We ran optB86b-vdW on a bilayer of MoSSe (Se-Mo-S from the bottom) on MoSSe (S-Mo-Se from the bottom) midway between AbA BcB and AbA CaC stacking (under a vertical pressure of 8 GPa, sites lettered from the bottom, anions in capitals) (remark: not checked against measurements; sensitive to the choice of valence shells) and found that its generalized stacking fault energy (enthalpy) relative to AbA BcB is 61.91 meV per unit cell and its interlayer gap Δz between the interfacial atomic planes is 2.798 angstrom.